Compound  Space group  Method  Result
RbHgFe$_{2}$Cl$_{8}$  #12  r2SCAN+U+rVV10  effective hole mass parallel to b 4.4 m₀; hole effective mass at 10° from [10−1] 7.1 m₀; hole effective mass at 17° from [101] 9.3 m₀
Cs$_{4}$OBr$_{2}$  #139  r2SCAN+rVV10  m* of holes parallel to the (001) plane 0.73 m₀
ZrF$_{4}$·3H$_{2}$O  #2  r2SCAN+rVV10  hole effective mass at 18° from [101] 24 m₀; hole effective mass at 17° from [10−1] 29 m₀
Cs8O3Br2  C2/m  r2SCAN+rVV10  c-axis hole effective mass 3.4 m₀; effective hole mass parallel to b 16 m₀
KAgCO$_{3}$  #73  r2SCAN meta-GGA  effective hole mass parallel to b 2.7 m₀; c-axis hole effective mass 7.2 m₀; hole effective mass along [100] 8.6 m₀
C11H11NO4S  P-1  r2SCAN+rVV10  m$_{h}$* (4° from a) 4.0 m₀; m$_{h}$* (6° from c*) 8.5 m₀; effective hole mass at 12 degrees from the direction perpendicular to the a–c plane 27 m₀
CsNpCl$_{6}$  #166  r2SCAN+rVV10  m* of holes parallel to the (001) plane 12 m₀
Ge$_{2}$ON$_{2}$  #36  r2SCAN meta-GGA  c-axis hole effective mass 1.4 m₀; effective hole mass parallel to b 2.2 m₀; hole effective mass along [100] 7.3 m₀
MgPTe$_{3}$  #12  r2SCAN+rVV10  effective hole mass parallel to b 0.47 m₀; m$_{h}$* (6° from a) 0.49 m₀; m$_{h}$* (6° from c*) 2.7 m₀
Mg2Ga2S5  P-3m1  r2SCAN+rVV10  m* of holes parallel to the (001) plane 1.4 m₀
BaPt(CN)$_{4}$·4H$_{2}$O  #15  r2SCAN+rVV10  c-axis hole effective mass 0.13 m₀
ThK₃F₇  Cm  r2SCAN meta-GGA  m$_{h}$* (7° from c*) 14 m₀; effective hole mass parallel to b 17 m₀
NaScSiS$_{4}$  #11  r2SCAN meta-GGA  effective hole mass parallel to b 0.42 m₀; m$_{h}$* (10° from c*) 6.9 m₀; m$_{h}$* (10° from a) 12 m₀
HSO$_{3}$F  #19  r2SCAN+rVV10  c-axis hole effective mass 1.9 m₀
Tl3CrBr6  P21/c  r2SCAN+U+rVV10  effective hole mass parallel to b 0.63 m₀; hole effective mass at 2° from the normal to the bc plane 1.1 m₀; effective mass of holes at 2° to the c-axis 1.7 m₀
CsBa$_{2}$PuO$_{6}$  #14  r2SCAN meta-GGA  effective hole mass parallel to b 1.3 m₀; m$_{h}$* (12° from a) 2.1 m₀; m$_{h}$* (12° from c*) 3.8 m₀
ZnAl$_{2}$Se$_{3}$S  #1  r2SCAN meta-GGA  hole effective mass at 2° from [110] 0.63 m₀; m$_{h}$* (16° from c*) 1.5 m₀; hole effective mass at 17° from [1−10] 6.0 m₀
CsCuH$_{2}$  #166  r2SCAN meta-GGA  m* of holes parallel to the (001) plane 4.5 m₀; c-axis hole effective mass 7.0 m₀
Na$_{3}$Nd$_{2}$YS$_{6}$  #12  r2SCAN meta-GGA  effective mass of holes along c* 1.0 m₀; effective hole mass parallel to b 1.7 m₀; hole effective mass along [100] 1.8 m₀
K2SnS4  C2/m  r2SCAN+rVV10  effective hole mass parallel to b 0.34 m₀; m$_{h}$* (14° from a) 8.4 m₀; m$_{h}$* (14° from c*) 11 m₀
Te$_{2}$Se  #160  r2SCAN+rVV10  m* of holes parallel to the (001) plane 0.37 m₀; c-axis hole effective mass 0.52 m₀
AgCd2GaS4  I-42m  r2SCAN meta-GGA  m* of holes parallel to the (001) plane 1.5 m₀; c-axis hole effective mass 0.93 m₀
CaNbF$_{7}$  #11  r2SCAN meta-GGA  effective hole mass parallel to b 2.2 m₀; m$_{h}$* (12° from a) 10 m₀; m$_{h}$* (12° from c*) 16 m₀
SrHf(PO$_{4}$)$_{2}$  #12  r2SCAN meta-GGA  effective hole mass parallel to b 2.2 m₀; hole effective mass at 20° from [10−1] 4.0 m₀